Formula; Space group; Case; Functional; Remark; Result
RhCo2Ni; I4/mmm, #139; (100) slab, 5.4 Å film; r2SCAN meta-GGA; -; net spin moment 1.5 μB per atom
Ti2Zn5Si; Pbam, #55; (100) slab, 5.5 Å film; DFT (PBEsol); -; density of states within about 0.2 eV of the Fermi energy 0.716 states/eV per atom
Zn2SnO4 (zinc orthostannate); Cmmm, #65; (110) slab, 9.6 Å film; HSE06 hybrid DFT; -; calculated electronic band gap 3.2 eV
SrZnAsF; P4/nmm, #129; (100) slab, 4.1 Å film; HSE06 hybrid DFT; -; calculated minimum vertical band gap 1.656 eV
PtPd2Ni4; R3m; (11-20) surface, 4.0 Å film; r2SCAN meta-GGA; -; net spin moment 0.7 μB per atom
NiCu6; C2/m, #12; (001) slab, 22.5 Å film; MACE-MPA-0 (machine-learned potential); -; surface energy γ 1.5 J/m^2
Fr4ZnP2; R-3m, #166; neutral zinc monovacancy (VZn), 28-atom cell, from the pure elements; r2SCAN+D3(BJ); doubtful: it includes the strain energy of another functional's geometry; energy of formation 2.7 eV
CoCu2Al; C2/m, #12; (010) slab, 8.1 Å film; HSE06 hybrid DFT; -; calculated electronic band gap 0.0 eV
La2Ni; C2/m, #12; -; SG4; -; density of states within about 0.4 eV of the Fermi energy 1.176 states/eV per atom
Ga4AlAs4Sb; R3m, #160; (11-20) slab, 6.1 Å film; HSE06 hybrid DFT; -; "avg. NN distance rNN 2.467 Å; extent of the slab's atomic coordinates along the surface normal 4.939 Å; shortest interatomic contact 2.429 Å"
PdNiAu6; I4/mmm, #139; (100) slab, 10.1 Å film; HISS; -; E_vac − EF 5.1 eV
GdMn2Si2; I4/mmm, #139; (100) slab, 3.9 Å film; HSE06 hybrid DFT; -; calculated electronic band gap 0.0 eV
Hg2Zn2SeTe3; P3m1, #156; (11-20) slab, 8.7 Å film; HSE06 hybrid DFT; -; calculated minimum vertical band gap 1.864 eV
BeZn3S4; I-42m, #121; (100) slab, 13.1 Å film; vdW-DF2; -; calculated electronic band gap 1.2 eV
RuPt; P4/nmm; -; HSEsol; -; calculated electronic band gap 0.0 eV
Ca3RhFeO6; R-3c, #167; -; PBEsol+DMFT; -; "largest persistent d-electron local moment in the paramagnet 4.737 Bohr magnetons; largest unscreened (instantaneous) d-shell local moment 4.762 Bohr magnetons"